Relaxed structures from a DFT study of ScCp2Cl adsorbed on Al/Sc-terminated Al3Sc(111) precovered with 5.4 C2H5 per nm²

They can include metastable forms and reference structures, such as a clean host or a free molecule. Learned potentials proposed many of the starting structures, and made any amorphous part.

A slab (Al84C22H55Sc28), relaxed in rev-vdW-DF2 with the first 56 atoms held:
189
Lattice="15.3199 0 0 -7.66 13.2674 0 0 0 25" pbc="T T F"
Sc 0 0 6
Al 7.66 0 6
Al 2.736 0.948 6
Al 10.396 0.948 6
Sc 5.471 1.895 6
Al 13.131 1.895 6
Al 0.547 2.843 6
Al 8.207 2.843 6
Al 3.283 3.791 6
Sc 10.943 3.791 6
Al -1.641 4.738 6
Al 6.019 4.738 6
Sc 1.094 5.686 6
Al 8.754 5.686 6
Al -3.83 6.634 6
Al 3.83 6.634 6
Al -1.094 7.581 6
Sc 6.566 7.581 6
Al 1.641 8.529 6
Al 9.301 8.529 6
Sc -3.283 9.477 6
Al 4.377 9.477 6
Al -0.547 10.424 6
Al 7.113 10.424 6
Al -5.471 11.372 6
Sc 2.189 11.372 6
Al -2.736 12.32 6
Al 4.924 12.32 6
Al 6.019 0.316 8.364
Al 13.678 0.316 8.364
Al 1.094 1.264 8.364
Sc 8.754 1.264 8.364
Al 3.83 2.211 8.364
Al 11.49 2.211 8.364
Sc -1.094 3.159 8.364
Al 6.566 3.159 8.364
Al 1.641 4.107 8.364
Al 9.301 4.107 8.364
Sc 4.377 5.054 8.364
Al 12.037 5.054 8.364
Al -0.547 6.002 8.364
Al 7.113 6.002 8.364
Al 2.189 6.95 8.364
Sc 9.848 6.95 8.364
Al -2.736 7.897 8.364
Al 4.924 7.897 8.364
Sc 0 8.845 8.364
Al 7.66 8.845 8.364
Al -4.924 9.793 8.364
Al 2.736 9.793 8.364
Al -2.189 10.74 8.364
Sc 5.471 10.74 8.364
Al 0.547 11.688 8.364
Al 8.207 11.688 8.364
Sc -4.377 12.636 8.364
Al 3.283 12.636 8.364
Al -0.516 1.552 10.738
Al 9.869 2.493 10.73
Al 4.957 3.461 10.707
Sc 7.693 4.372 10.687
Al 10.388 5.32 10.73
Al 2.722 5.356 10.678
Sc -2.235 6.345 10.685
Al 0.562 7.244 10.745
Al -1.654 9.146 10.704
Al 5.991 9.155 10.717
Sc -1.081 11.942 10.704
Al 6.557 12.026 10.705
Al 1.639 12.928 10.701
Al 4.381 0.601 10.835
Al 7.119 1.558 10.763
Sc 2.192 2.532 10.832
Al 12.634 3.47 10.802
Al -0.024 4.411 10.823
Al 5.478 6.295 10.775
Al 8.215 7.254 10.81
Al -4.429 8.196 10.794
Sc 3.283 8.173 10.764
Al 1.06 10.057 10.79
Sc 8.731 10.129 10.814
Al -3.818 11.014 10.759
Al 3.819 11.035 10.753
Al -5.967 12.944 10.8
Sc 12.052 0.625 10.864
Al 3.413 3.984 12.949
Al 6.872 10.537 12.949
Al 7.581 0.07 12.979
Al 10.196 0.925 13.033
Al 6.077 4.778 12.97
Al -1.023 7.638 12.951
Al 4.311 9.597 13.049
Al -1.642 4.871 13.077
Al 8.808 5.652 13.055
Sc 2.074 11.38 13.104
Al -2.725 12.234 13.114
Sc 0.065 0.011 13.159
Sc 5.471 1.953 13.205
Sc 11.002 3.754 13.153
Sc 1.147 5.72 13.156
Al 3.962 6.608 13.248
Al 11.43 6.658 13.19
Sc 6.576 7.65 13.176
Al 1.655 8.447 13.179
Sc -3.308 9.398 13.155
Al 2.847 1.005 13.262
Al 13.195 2.016 13.289
Al 9.205 8.552 13.283
Al -0.554 10.381 13.305
Al -5.445 11.451 13.265
Al 8.23 2.848 13.353
Al 0.533 2.909 13.39
Al 4.874 12.36 13.621
H 1.259 11.928 15.03
C 3.781 1.571 15.122
C 11.983 2.466 15.086
C 1.559 7.547 15.124
C -3.341 7.604 15.069
C 8.154 8.361 15.149
C 0.647 10.987 15.071
C -6.542 11.961 15.11
H 14.853 0.323 15.201
H 4.308 2.549 15.214
C 7.35 2.733 15.243
C 0.942 3.888 15.21
H 10.453 4.131 15.212
H 1.174 4.976 15.227
C 4.77 6.968 15.156
H 7.111 8.75 15.214
H -2.935 9.829 15.244
H 11.363 1.587 15.319
H 6.262 2.534 15.349
H 2.114 6.607 15.308
H -2.368 7.146 15.309
H 5.813 7.337 15.254
H 1.336 10.184 15.39
H 8.213 11.051 15.352
H 2.778 1.851 15.488
H 11.222 6.948 15.535
H 2.282 8.296 15.497
H 12.944 2.289 15.604
H 1.886 3.455 15.581
H 7.442 3.778 15.596
H 4.186 7.807 15.569
H 8.712 9.214 15.574
H -5.562 11.855 15.613
C 11.361 3.706 15.733
H 5.281 4.918 15.747
H 7.776 6.272 15.744
H -0.362 8.408 15.74
C 4.513 12.268 15.664
H 12.08 4.53 15.837
C -3.455 8.967 15.755
C -7.244 13.155 15.758
H 5.464 0.424 15.925
H 8.025 0.743 15.861
H -1.096 4.16 15.948
H -0.28 6.656 15.912
H -4.498 9.269 15.921
H -1.088 12.013 15.921
H 3.436 12.397 15.871
H 1.101 0.722 15.955
C 0.311 7.58 16.012
H 4.518 10.106 15.999
H -3.732 12.837 16.01
C 4.389 0.566 16.106
C 4.675 5.765 16.108
C 8.316 7.166 16.099
H 5 13.162 16.093
C 8.087 1.788 16.202
H 3.64 5.397 16.203
H 9.371 6.868 16.194
H 6.103 10.855 16.203
C -0.356 11.243 16.202
H 9.157 2.035 16.268
C -0.15 3.696 16.272
C 5.025 11.013 16.371
H -0.349 2.629 16.46
H -0.918 10.334 16.454
H 10.955 3.475 16.732
H -2.951 8.958 16.736
H 7.604 12.866 16.712
H 5.031 6.021 17.121
H 7.942 7.398 17.112
H 0.573 7.692 17.08
H 0.154 11.58 17.122
H 4.275 0.897 17.154
H 7.668 1.83 17.223
H 0.129 4.154 17.237
H 4.863 11.055 17.463

A slab (Al84C22H55Sc28), relaxed in rev-vdW-DF2 with the first 56 atoms held:
189
Lattice="15.3199 0 0 -7.66 13.2674 0 0 0 25" pbc="T T F"
Sc 0 0 6
Al 7.66 0 6
Al 2.736 0.948 6
Al 10.396 0.948 6
Sc 5.471 1.895 6
Al 13.131 1.895 6
Al 0.547 2.843 6
Al 8.207 2.843 6
Al 3.283 3.791 6
Sc 10.943 3.791 6
Al -1.641 4.738 6
Al 6.019 4.738 6
Sc 1.094 5.686 6
Al 8.754 5.686 6
Al -3.83 6.634 6
Al 3.83 6.634 6
Al -1.094 7.581 6
Sc 6.566 7.581 6
Al 1.641 8.529 6
Al 9.301 8.529 6
Sc -3.283 9.477 6
Al 4.377 9.477 6
Al -0.547 10.424 6
Al 7.113 10.424 6
Al -5.471 11.372 6
Sc 2.189 11.372 6
Al -2.736 12.32 6
Al 4.924 12.32 6
Al 6.019 0.316 8.364
Al 13.678 0.316 8.364
Al 1.094 1.264 8.364
Sc 8.754 1.264 8.364
Al 3.83 2.211 8.364
Al 11.49 2.211 8.364
Sc -1.094 3.159 8.364
Al 6.566 3.159 8.364
Al 1.641 4.107 8.364
Al 9.301 4.107 8.364
Sc 4.377 5.054 8.364
Al 12.037 5.054 8.364
Al -0.547 6.002 8.364
Al 7.113 6.002 8.364
Al 2.189 6.95 8.364
Sc 9.848 6.95 8.364
Al -2.736 7.897 8.364
Al 4.924 7.897 8.364
Sc 0 8.845 8.364
Al 7.66 8.845 8.364
Al -4.924 9.793 8.364
Al 2.736 9.793 8.364
Al -2.189 10.74 8.364
Sc 5.471 10.74 8.364
Al 0.547 11.688 8.364
Al 8.207 11.688 8.364
Sc -4.377 12.636 8.364
Al 3.283 12.636 8.364
Al -0.515 1.552 10.734
Al 9.871 2.496 10.728
Al 4.955 3.461 10.707
Sc 7.691 4.371 10.687
Al 2.727 5.35 10.689
Al 10.387 5.321 10.728
Sc -2.234 6.347 10.684
Al 0.564 7.244 10.747
Al -1.655 9.149 10.701
Al 5.989 9.15 10.715
Al 3.82 11.033 10.749
Sc -1.079 11.944 10.709
Al 6.556 12.025 10.702
Al 1.641 12.931 10.695
Al 4.38 0.6 10.832
Al 7.128 1.554 10.761
Sc 2.193 2.528 10.842
Al 12.635 3.472 10.8
Al -0.019 4.411 10.825
Al 5.476 6.292 10.779
Al 8.214 7.252 10.811
Al -4.43 8.198 10.791
Sc 3.281 8.171 10.767
Al 1.06 10.055 10.786
Sc 8.728 10.127 10.81
Al -3.819 11.014 10.755
Al -5.966 12.943 10.805
Sc 12.053 0.625 10.864
Al -1.023 7.646 12.949
Al 6.866 10.535 12.945
Al 7.598 0.06 12.992
Al 10.201 0.929 13.032
Al 3.427 3.965 12.976
Al 6.077 4.771 12.981
Al -1.638 4.877 13.07
Al 8.807 5.655 13.057
Sc -3.31 9.404 13.148
Al 4.303 9.598 13.054
Sc 2.081 11.391 13.078
Al -2.728 12.246 13.104
Sc 0.053 0.013 13.154
Sc 5.493 1.944 13.177
Sc 11.007 3.761 13.151
Sc 1.149 5.726 13.16
Al 3.957 6.607 13.249
Al 11.428 6.666 13.182
Sc 6.572 7.648 13.178
Al 1.655 8.467 13.204
Al 2.828 1.014 13.309
Al 13.194 2.023 13.286
Al 9.201 8.554 13.281
Al -0.554 10.39 13.32
Al -5.456 11.447 13.251
Al 0.527 2.914 13.389
Al 8.242 2.861 13.355
Al 4.87 12.364 13.614
C 11.99 2.482 15.084
C -3.346 7.613 15.061
C 1.54 7.555 15.146
C 0.578 10.96 15.107
H 1.411 11.711 15.095
C -6.56 11.95 15.091
H 14.813 0.275 15.203
C 3.732 1.472 15.171
H 4.546 2.236 15.189
C 7.382 2.693 15.246
C 0.932 3.905 15.205
H 10.497 4.175 15.222
H 1.129 5.001 15.225
C 4.763 6.971 15.158
C 8.156 8.361 15.15
H 7.113 8.752 15.216
H -2.94 9.839 15.227
H 11.347 1.622 15.325
H 6.333 2.333 15.335
H 2.103 6.618 15.324
H -2.378 7.146 15.3
H 5.805 7.343 15.256
H 8.184 11.048 15.332
H 11.21 6.964 15.527
H 2.253 8.308 15.53
H 1.022 10.046 15.525
H 2.909 2.084 15.576
H 12.949 2.279 15.596
H 1.889 3.5 15.571
H 7.331 3.734 15.614
H 4.176 7.809 15.567
H 8.715 9.213 15.576
H -5.58 11.833 15.59
C 11.409 3.742 15.728
H 5.26 4.914 15.745
H 7.775 6.271 15.742
C -3.448 8.976 15.748
C 4.513 12.279 15.659
H -3.165 12.739 15.716
C -7.249 13.151 15.736
H 8.417 0.835 15.795
H 12.145 4.555 15.8
H -0.38 8.409 15.795
H -0.913 12.431 15.765
H 1.087 0.739 15.869
H -0.313 6.649 15.884
H -4.487 9.279 15.935
H 3.435 12.407 15.868
H -1.101 4.137 15.967
C 0.285 7.562 16.027
H 4.521 10.118 16.002
C 4.668 5.77 16.111
C 8.313 7.165 16.099
C -0.415 11.522 16.136
H 4.996 13.176 16.086
C 4.066 0.371 16.19
C 8.226 1.84 16.204
H 3.631 5.412 16.218
H 9.368 6.867 16.198
H 6.106 10.87 16.202
C -0.146 3.684 16.275
H 9.206 2.302 16.384
H -1.201 10.79 16.373
C 5.027 11.027 16.37
H -0.326 2.612 16.454
H 3.165 0.05 16.736
H 11.027 3.536 16.742
H -2.922 8.968 16.718
H 7.648 12.888 16.721
H 4.794 0.716 16.944
H 5.036 6.024 17.121
H 7.936 7.396 17.111
H 0.545 7.62 17.1
H 0.092 11.78 17.083
H 7.734 1.712 17.184
H 0.137 4.135 17.242
H 4.867 11.073 17.462

A slab (Al84C22H55Sc28), relaxed in rev-vdW-DF2 with the first 56 atoms held:
189
Lattice="15.3199 0 0 -7.66 13.2674 0 0 0 25" pbc="T T F"
Sc 0 0 6
Al 7.66 0 6
Al 2.736 0.948 6
Al 10.396 0.948 6
Sc 5.471 1.895 6
Al 13.131 1.895 6
Al 0.547 2.843 6
Al 8.207 2.843 6
Al 3.283 3.791 6
Sc 10.943 3.791 6
Al -1.641 4.738 6
Al 6.019 4.738 6
Sc 1.094 5.686 6
Al 8.754 5.686 6
Al -3.83 6.634 6
Al 3.83 6.634 6
Al -1.094 7.581 6
Sc 6.566 7.581 6
Al 1.641 8.529 6
Al 9.301 8.529 6
Sc -3.283 9.477 6
Al 4.377 9.477 6
Al -0.547 10.424 6
Al 7.113 10.424 6
Al -5.471 11.372 6
Sc 2.189 11.372 6
Al -2.736 12.32 6
Al 4.924 12.32 6
Al 6.019 0.316 8.364
Al 13.678 0.316 8.364
Al 1.094 1.264 8.364
Sc 8.754 1.264 8.364
Al 3.83 2.211 8.364
Al 11.49 2.211 8.364
Sc -1.094 3.159 8.364
Al 6.566 3.159 8.364
Al 1.641 4.107 8.364
Al 9.301 4.107 8.364
Sc 4.377 5.054 8.364
Al 12.037 5.054 8.364
Al -0.547 6.002 8.364
Al 7.113 6.002 8.364
Al 2.189 6.95 8.364
Sc 9.848 6.95 8.364
Al -2.736 7.897 8.364
Al 4.924 7.897 8.364
Sc 0 8.845 8.364
Al 7.66 8.845 8.364
Al -4.924 9.793 8.364
Al 2.736 9.793 8.364
Al -2.189 10.74 8.364
Sc 5.471 10.74 8.364
Al 0.547 11.688 8.364
Al 8.207 11.688 8.364
Sc -4.377 12.636 8.364
Al 3.283 12.636 8.364
Al -0.518 1.539 10.743
Al 9.863 2.513 10.742
Al 4.953 3.456 10.702
Al 2.729 5.346 10.682
Al 10.413 5.333 10.72
Sc -2.228 6.345 10.679
Al 0.567 7.237 10.732
Sc 3.282 8.174 10.745
Al -1.66 9.152 10.698
Al 6.012 9.155 10.741
Sc 8.739 10.17 10.715
Al -3.799 11.032 10.741
Al 3.805 11.041 10.733
Sc -1.072 11.951 10.695
Al 1.639 12.938 10.698
Al 4.384 0.609 10.828
Al 7.126 1.576 10.767
Sc 2.184 2.525 10.824
Al 12.64 3.466 10.803
Al -0.025 4.402 10.825
Sc 7.714 4.417 10.794
Al 5.474 6.299 10.754
Al 8.236 7.268 10.828
Al -4.431 8.218 10.786
Al 1.058 10.058 10.791
Al 6.534 11.995 10.768
Al -5.974 12.955 10.799
Sc 12.048 0.624 10.865
Al 5.969 4.699 12.927
Al -1.018 7.641 12.928
Al 7.595 0.067 12.967
Al 10.2 0.933 13.029
Al 3.376 3.954 12.963
Al 4.321 9.605 12.999
Al -1.643 4.864 13.072
Al 9.257 8.657 13.089
Al 6.958 10.391 13.069
Sc 2.091 11.382 13.101
Al -2.714 12.237 13.101
Sc 5.455 1.919 13.217
Sc 11 3.763 13.164
Sc 1.134 5.718 13.152
Al 3.931 6.592 13.179
Al 11.441 6.67 13.189
Sc 6.554 7.554 13.169
Al 1.66 8.445 13.163
Sc -3.287 9.411 13.153
Al -5.429 11.429 13.229
Sc -7.593 13.237 13.165
Al 2.826 0.998 13.271
Al 13.197 1.998 13.284
Al 8.832 5.741 13.339
Al -0.538 10.39 13.29
Al 8.227 2.843 13.399
Al 0.525 2.887 13.405
Al 4.901 12.318 13.584
C -3.244 7.672 15.024
H 1.275 11.917 15.033
C 3.762 1.546 15.138
C 11.996 2.424 15.076
C 4.705 7.147 15.061
C 1.517 7.543 15.113
C 0.662 10.977 15.064
C -6.484 11.834 15.094
H 14.777 0.033 15.225
H 4.304 2.516 15.232
C 0.938 3.881 15.217
H 10.417 4.023 15.219
H 1.14 4.976 15.229
C 7.968 6.279 15.165
H 7.343 7.202 15.178
H 5.641 7.742 15.183
H -2.999 9.919 15.231
H 11.392 1.533 15.306
C 7.35 2.602 15.281
H 2.09 6.615 15.305
H -2.247 7.274 15.258
H 8.353 10.87 15.326
H 6.272 2.342 15.36
H 3.973 7.908 15.368
H 1.348 10.171 15.382
H 2.763 1.836 15.506
H 7.288 5.473 15.476
H -3.95 6.962 15.487
H 2.213 8.312 15.496
H 12.963 2.262 15.588
H 1.894 3.472 15.582
H -5.493 11.797 15.584
C 4.497 12.245 15.626
H 7.383 3.619 15.708
C 11.355 3.646 15.727
H 5.211 5.105 15.728
H -0.402 8.392 15.733
C -3.452 9.013 15.731
H 8.136 0.622 15.792
H 12.046 4.498 15.801
H 3.421 12.414 15.818
C -7.258 12.976 15.751
H 5.426 0.354 15.916
H 1.019 0.606 15.895
H -0.323 6.634 15.876
H -4.515 9.239 15.893
H -1.074 12 15.914
H -1.1 4.112 15.972
C 0.266 7.557 15.992
H 4.376 10.095 16.002
H -3.792 12.813 16.032
C 4.358 0.528 16.114
C 4.703 6.012 16.096
H 9.518 7.482 16.122
H 5.007 13.122 16.063
C 8.118 1.644 16.2
H 6.01 10.74 16.15
C -0.347 11.225 16.192
H 9.167 1.956 16.317
C -0.143 3.663 16.285
H 3.671 5.711 16.342
C 8.961 6.552 16.305
C 4.949 10.973 16.344
H 9.688 5.737 16.435
H -0.915 10.315 16.431
H -0.322 2.59 16.465
H 10.979 3.419 16.739
H -2.945 9.027 16.712
H 7.664 12.677 16.736
H 5.19 6.311 17.04
H 0.524 7.65 17.063
H 0.158 11.551 17.118
H 4.271 0.866 17.163
H 7.67 1.591 17.209
H 0.134 4.117 17.252
H 8.434 6.675 17.267
H 4.818 11.045 17.439

A slab (Al84C22H55Sc28), relaxed in rev-vdW-DF2 with the first 56 atoms held:
189
Lattice="15.3199 0 0 -7.66 13.2674 0 0 0 25" pbc="T T F"
Sc 0 0 6
Al 7.66 0 6
Al 2.736 0.948 6
Al 10.396 0.948 6
Sc 5.471 1.895 6
Al 13.131 1.895 6
Al 0.547 2.843 6
Al 8.207 2.843 6
Al 3.283 3.791 6
Sc 10.943 3.791 6
Al -1.641 4.738 6
Al 6.019 4.738 6
Sc 1.094 5.686 6
Al 8.754 5.686 6
Al -3.83 6.634 6
Al 3.83 6.634 6
Al -1.094 7.581 6
Sc 6.566 7.581 6
Al 1.641 8.529 6
Al 9.301 8.529 6
Sc -3.283 9.477 6
Al 4.377 9.477 6
Al -0.547 10.424 6
Al 7.113 10.424 6
Al -5.471 11.372 6
Sc 2.189 11.372 6
Al -2.736 12.32 6
Al 4.924 12.32 6
Al 6.019 0.316 8.364
Al 13.678 0.316 8.364
Al 1.094 1.264 8.364
Sc 8.754 1.264 8.364
Al 3.83 2.211 8.364
Al 11.49 2.211 8.364
Sc -1.094 3.159 8.364
Al 6.566 3.159 8.364
Al 1.641 4.107 8.364
Al 9.301 4.107 8.364
Sc 4.377 5.054 8.364
Al 12.037 5.054 8.364
Al -0.547 6.002 8.364
Al 7.113 6.002 8.364
Al 2.189 6.95 8.364
Sc 9.848 6.95 8.364
Al -2.736 7.897 8.364
Al 4.924 7.897 8.364
Sc 0 8.845 8.364
Al 7.66 8.845 8.364
Al -4.924 9.793 8.364
Al 2.736 9.793 8.364
Al -2.189 10.74 8.364
Sc 5.471 10.74 8.364
Al 0.547 11.688 8.364
Al 8.207 11.688 8.364
Sc -4.377 12.636 8.364
Al 3.283 12.636 8.364
Sc 12.105 0.629 10.726
Al -0.529 1.609 10.734
Al 7.076 1.584 10.719
Al 4.918 3.465 10.723
Al 12.575 3.496 10.725
Al 2.718 5.388 10.706
Al 10.372 5.388 10.745
Sc -2.233 6.353 10.736
Al 8.175 7.256 10.7
Al -4.41 8.237 10.716
Sc 3.23 8.231 10.712
Al 1.095 10.135 10.704
Al 3.781 11.068 10.723
Sc -1.054 12.023 10.676
Al -6.043 12.947 10.738
Al 4.344 0.589 10.798
Sc 2.192 2.523 10.84
Al 9.838 2.51 10.814
Al -0.001 4.436 10.779
Sc 7.632 4.382 10.789
Al 5.442 6.295 10.777
Al 0.521 7.293 10.807
Al -1.67 9.154 10.754
Al 5.996 9.171 10.816
Sc 8.742 10.118 10.833
Al -3.845 11.076 10.826
Al 6.53 11.964 10.819
Al 1.672 13 10.79
Al 8.738 5.757 12.927
Al -0.529 10.34 12.912
Al 3.409 3.951 12.99
Al -1.576 4.749 12.976
Al 3.858 6.634 12.987
Al 9.331 8.368 13.012
Al 4.286 9.585 13.02
Al 10.504 0.938 13.073
Al 13.193 2.067 13.056
Sc 10.913 3.832 13.15
Al -2.65 12.264 13.051
Sc 7.629 13.262 13.076
Al 7.685 0.028 13.175
Sc 5.412 1.859 13.162
Sc 1.13 5.682 13.175
Al 11.39 6.581 13.181
Al -1.127 7.612 13.222
Sc 6.541 7.57 13.174
Sc -3.273 9.433 13.193
Sc 2.132 11.443 13.189
Al 2.767 0.866 13.327
Al 1.618 8.544 13.322
Al 7.18 10.333 13.339
Al 4.927 12.34 13.328
Al 0.578 2.819 13.423
Al 8.211 2.76 13.35
Al 6.024 4.71 13.384
Al -5.429 11.414 13.403
H 5.843 8.484 15.015
C 0.487 12.323 15.033
H 14.654 0.08 15.144
C 3.809 1.633 15.11
C 11.54 5.617 15.058
C -1.931 8.247 15.142
C 6.551 9.347 15.132
C 5.973 12.873 15.137
H 6.032 2.03 15.217
C 9.132 3.219 15.172
H 10.231 3.4 15.164
C 0.776 3.821 15.249
H 11.614 4.507 15.155
C 6.279 5.615 15.247
C 1.686 7.642 15.224
C -4.85 10.478 15.181
H 0.751 4.936 15.268
H -2.753 5.888 15.349
H 1.635 6.531 15.278
H 6.458 6.71 15.323
H -3.009 8.089 15.332
H -4.048 9.712 15.255
H 1.738 10.536 15.295
H -0.439 11.774 15.257
H 3.41 2.627 15.356
H 9.573 9.899 15.444
H 5.805 10.107 15.428
H 2.646 12.091 15.4
H 8.058 0.03 15.533
H 8.708 4.174 15.516
H 3.144 0.912 15.62
H 7.22 5.193 15.634
H -1.49 7.321 15.557
H 3.837 7.743 15.643
C 1.676 11.595 15.641
H 6.141 11.901 15.624
H 12.521 1.439 15.665
C 5.191 1.482 15.74
H 1.76 3.562 15.673
H 0.755 7.968 15.713
H -1.972 10.361 15.742
H 5.504 0.433 15.823
H -1.329 3.593 15.834
H 4.147 5.468 15.783
H 9.517 6.139 15.761
H -0.374 9.625 15.838
C -1.445 9.426 15.989
C 12.779 0.456 16.092
H 9.55 1.271 16.074
C 10.559 6.143 16.117
C 2.882 8.043 16.101
H 8.257 8.345 16.106
H -3.675 12.099 16.07
C -0.321 3.382 16.231
C 5.14 5.258 16.214
C 8.989 2.19 16.303
H 2.932 9.132 16.252
C 7.452 9.06 16.34
C -4.572 11.499 16.294
H 4.172 13.217 16.331
H -0.267 2.299 16.417
H 10.793 7.187 16.382
H -5.418 12.195 16.408
H 7.939 1.918 16.49
H 5.165 4.186 16.456
H 5.226 1.934 16.746
H 7.922 9.984 16.711
H 1.643 11.533 16.741
H 13.304 0.635 17.047
H 10.599 5.554 17.049
H 2.832 7.569 17.098
H -1.605 9.237 17.066
H -0.231 3.895 17.205
H 5.213 5.814 17.166
H 6.869 8.635 17.176
H 9.394 2.588 17.25
H -4.408 11.011 17.271

A slab (Al84C32ClH65Sc29), relaxed in rev-vdW-DF2 with the first 56 atoms held:
211
Lattice="15.3199 0 0 -7.66 13.2674 0 0 0 30" pbc="T T F"
Sc 0 0 6
Al 7.66 0 6
Al 2.736 0.948 6
Al 10.396 0.948 6
Sc 5.471 1.895 6
Al 13.131 1.895 6
Al 0.547 2.843 6
Al 8.207 2.843 6
Al 3.283 3.791 6
Sc 10.943 3.791 6
Al -1.641 4.738 6
Al 6.019 4.738 6
Sc 1.094 5.686 6
Al 8.754 5.686 6
Al -3.83 6.634 6
Al 3.83 6.634 6
Al -1.094 7.581 6
Sc 6.566 7.581 6
Al 1.641 8.529 6
Al 9.301 8.529 6
Sc -3.283 9.477 6
Al 4.377 9.477 6
Al -0.547 10.424 6
Al 7.113 10.424 6
Al -5.471 11.372 6
Sc 2.189 11.372 6
Al -2.736 12.32 6
Al 4.924 12.32 6
Al 6.019 0.316 8.364
Al 13.678 0.316 8.364
Al 1.094 1.264 8.364
Sc 8.754 1.264 8.364
Al 3.83 2.211 8.364
Al 11.49 2.211 8.364
Sc -1.094 3.159 8.364
Al 6.566 3.159 8.364
Al 1.641 4.107 8.364
Al 9.301 4.107 8.364
Sc 4.377 5.054 8.364
Al 12.037 5.054 8.364
Al -0.547 6.002 8.364
Al 7.113 6.002 8.364
Al 2.189 6.95 8.364
Sc 9.848 6.95 8.364
Al -2.736 7.897 8.364
Al 4.924 7.897 8.364
Sc 0 8.845 8.364
Al 7.66 8.845 8.364
Al -4.924 9.793 8.364
Al 2.736 9.793 8.364
Al -2.189 10.74 8.364
Sc 5.471 10.74 8.364
Al 0.547 11.688 8.364
Al 8.207 11.688 8.364
Sc -4.377 12.636 8.364
Al 3.283 12.636 8.364
Al -0.515 1.55 10.737
Al 9.869 2.495 10.728
Al 4.957 3.46 10.707
Sc 7.692 4.371 10.684
Al 10.388 5.321 10.732
Al 2.721 5.355 10.679
Sc -2.235 6.344 10.685
Al 0.561 7.245 10.747
Al -1.654 9.145 10.704
Al 5.991 9.157 10.714
Sc -1.081 11.942 10.701
Al 6.555 12.022 10.712
Al 1.639 12.927 10.701
Al 4.381 0.601 10.836
Al 7.118 1.559 10.76
Sc 2.193 2.531 10.832
Al 12.633 3.471 10.802
Al -0.023 4.41 10.823
Al 5.475 6.29 10.771
Al 8.213 7.252 10.8
Al -4.427 8.195 10.801
Sc 3.283 8.172 10.764
Al 1.062 10.059 10.793
Sc 8.733 10.129 10.819
Al -3.817 11.014 10.758
Al 3.819 11.036 10.758
Al -5.968 12.943 10.8
Sc 12.051 0.627 10.859
Al 7.581 0.075 12.97
Al 10.196 0.931 13.025
Al 3.415 3.981 12.95
Al 6.08 4.778 12.975
Al 8.797 5.653 13.045
Al -1.026 7.636 12.953
Al 6.873 10.523 12.962
Al -1.64 4.869 13.074
Al 4.315 9.59 13.052
Sc 2.078 11.379 13.117
Al -2.722 12.238 13.111
Sc 0.063 0.01 13.161
Sc 5.472 1.953 13.207
Sc 11.003 3.754 13.155
Sc 1.149 5.717 13.159
Al 3.96 6.606 13.244
Al 11.44 6.656 13.198
Sc 6.567 7.646 13.152
Al 1.653 8.444 13.18
Sc -3.303 9.406 13.164
Al 2.845 1.005 13.267
Al 13.196 2.016 13.282
Al 9.208 8.559 13.282
Al -0.547 10.385 13.298
Al -5.443 11.462 13.264
Al 8.23 2.846 13.352
Al 0.534 2.907 13.39
Al 4.875 12.365 13.596
H 1.219 11.991 15.01
C 3.782 1.564 15.124
C 12.002 2.464 15.079
C 1.559 7.544 15.125
C -3.38 7.601 15.077
C 0.661 11.017 15.061
C -6.565 11.949 15.107
H 14.847 0.324 15.205
H 4.308 2.543 15.214
C 7.339 2.731 15.239
C 0.948 3.883 15.21
H 10.477 4.127 15.226
H 1.185 4.971 15.228
C 4.776 6.953 15.157
H 5.838 7.277 15.237
C 8.238 8.346 15.176
H 7.157 8.615 15.216
H -2.73 9.748 15.234
H 11.377 1.589 15.313
H 6.252 2.527 15.348
H 2.121 6.607 15.308
H -2.432 7.104 15.343
H 8.171 11.046 15.334
H 1.404 10.248 15.354
H 2.782 1.839 15.5
H 2.275 8.298 15.503
H 12.964 2.279 15.592
H 1.891 3.445 15.576
H 7.422 3.78 15.584
H 8.798 6.234 15.551
H 11.146 7.006 15.562
H 4.221 7.811 15.571
H 8.686 9.252 15.617
H -5.591 11.82 15.618
C 4.482 12.28 15.635
C 11.392 3.703 15.737
H -0.374 8.385 15.729
C -3.42 8.992 15.706
H -4.433 9.422 15.724
H 12.109 4.529 15.835
H 5.29 4.916 15.782
H 3.406 12.426 15.837
C -7.255 13.145 15.762
H 5.468 0.387 15.881
H 7.988 0.742 15.88
H -0.28 6.635 15.895
H 1.097 0.705 15.965
H -1.087 4.16 15.955
C 0.304 7.562 16.003
H 4.437 10.125 16.005
H -1.105 11.938 15.964
H -3.745 12.838 16.03
C 4.403 0.556 16.098
C 4.651 5.753 16.109
C 8.524 7.156 16.098
H 4.979 13.169 16.061
C 8.078 1.792 16.202
H 9.155 2.017 16.244
H 3.62 5.367 16.157
H 6.045 10.836 16.165
C -0.323 11.209 16.221
C -0.141 3.694 16.275
C 4.974 11.025 16.353
H -0.341 2.628 16.465
H -0.827 10.271 16.488
H 11.003 3.464 16.741
H 7.625 6.872 16.686
H 7.589 12.856 16.715
H 9.381 7.378 16.767
H -3.072 8.969 16.751
H 4.333 0.901 17.145
H 4.948 6.022 17.139
H 0.555 7.671 17.074
H 0.192 11.573 17.127
H 7.684 1.862 17.231
H 0.142 4.151 17.239
H 8.916 4.53 17.203
H 5.979 8.41 17.411
H 4.84 11.087 17.447
H 8.035 10.076 17.972
C 8.748 4.75 18.255
H 6.512 4.688 18.408
C 6.47 8.52 18.377
C 7.535 9.413 18.675
C 7.477 4.84 18.889
H 10.817 5.044 19.046
Sc 8.455 7.121 18.983
Cl -4.65 8.069 18.956
C 9.746 4.998 19.224
C 6.136 7.822 19.56
H 5.362 7.065 19.658
C 7.849 9.272 20.048
C 7.699 5.132 20.257
C 9.097 5.248 20.462
C 6.999 8.277 20.595
H 8.642 9.796 20.574
H 6.93 5.256 21.016
H 9.591 5.491 21.401
H 6.993 7.939 21.628
